Mo(110) surface with θ_O = 0.5 ML in threefold hollow sites and (2×1) order, one impact of a neutral 25 eV Xe atom, incident along the normal, on a line that passes 0.97 Å from Mo 0.1 Å below the top and 1.70 Å from Mo at the top, slab at 0 K, at the moment of the greatest force on the projectile by r²SCAN molecular dynamics (remark: one trajectory, not a mean) => projectile force F_proj 33.0 eV/Å, projectile distance to the closest molybdenum atom 1.96 angstrom, projectile depth below the topmost host atom (negative if above) -1.45 angstrom, kinetic energy of the projectile 10.87 eV
bare Si(100), with buckled dimers (p(2×2)), one impact of a neutral 75 eV Ar atom, incident along the normal, on a line that passes 1.79 Å from Si at the top and 0.84 Å from Si 1.4 Å below the top, slab at 0 K, at the moment of the greatest force on the projectile by r²SCAN molecular dynamics (remark: one trajectory, not a mean) => projectile force F_proj 63.5 eV/Å, projectile distance to the closest silicon atom 1.40 angstrom, kinetic energy of the projectile 44.15 eV